DFT results

Within r²SCAN, the (331) facet of half-Heusler HfRuSb is found to have a surface energy σ of 1.57 J/m2.

Sc5Te8 (No. 12) was studied in r²SCAN, where its ΔH_f equals -1.36 eV per atom.

Within r²SCAN+rVV10, CaGd2Te4 (P2/m) is found to have a density ρ of 5.91 g/cm3, an energy relative to the most stable decomposition products of 20 meV per atom and a cohesive energy per atom of 4.68 eV per atom.

Within rev-vdW-DF2, 3R-NbS2 (No. 160) is found to have a magnetic moment of 0.00 μ_B/atom.